First-principles data

amorphous SiO2 with 4.1 × 10¹⁴ Si-CH3 groups/cm², etch step (*O)3Si(CH3) + HF(g) + HF(g) → (*O)3SiF + CH4(g) + HF(g) (HF replacing CH3, with a second HF as the proton's relay), at the Si atom initially coordinated to three O at 1.62, 1.64 and 1.67 Å and one C at 1.85 Å, breaking the 1.85 Å bond, 1.45 nm² supercell / HSE06-D3(BJ)//r²SCAN+rVV10 with a ωB97M-V cluster correction (remark: not checked against measurements; may include the release of crowding strain; one patch of a glass that a learned potential made; one site of one small amorphous model) / reaction energy from separated reactants to separated products: -1.62 eV / E(adsorbed products) − E(separated reactants): -2.02 eV / energy required to desorb both gaseous products: 0.41 eV
silicon (Si), defect pair of substitutional zinc and substitutional arsenic, charge +1, spin 1, about C3v symmetry, nucleus: Si with 4 Si at 2.35 to 2.36 Å, 5.95 Å from the atom with the most spin, mean of 3 alike / DD-PBE0 on HSE06 geometries (remark: the ground state is unsure; probably depends on the cell's size; the isotropic part lacks core polarization) / ²⁹Si Fermi contact term: -2.61 MHz / ²⁹Si dipolar hyperfine coupling T (A∥ = a_iso + 2T): -1.67 MHz
Ti2N in P42/mnm, C trapped at a vacancy of Ti, C next to 6 Ti and 1 N / PBEsol on rescaled r²SCAN geometries (remark: not checked against measurements; the lowest interstitial has a host atom off its site, which may take a high barrier to reach; in the undisturbed crystal it would dissolve less, bind to vacancies much more strongly and perhaps move faster) / binding energy Eb between the vacancy and the C interstitial (zero-point vibrations omitted, positive if binding is favourable): 0.21 eV / energy released when the vacancy captures an interstitial C atom (positive if exothermic, with r²SCAN zero-point correction): 0.21 eV
AuAl2 in Fm-3m, N migration by the interstitial mechanism, under 1 bar of N2, as if the solution stayed dilute and no compound formed / r²SCAN+rVV10 + harmonic transition-state theory on rescaled r²SCAN geometries and vibrations (remark: not checked against measurements) / log10 permeability in atoms/(m·s) at 100 °C: -4.2 / log10 permeability in atoms/(m·s) at 400 °C: 5.8 / log10 permeability in atoms/(m·s) at 800 °C: 10.6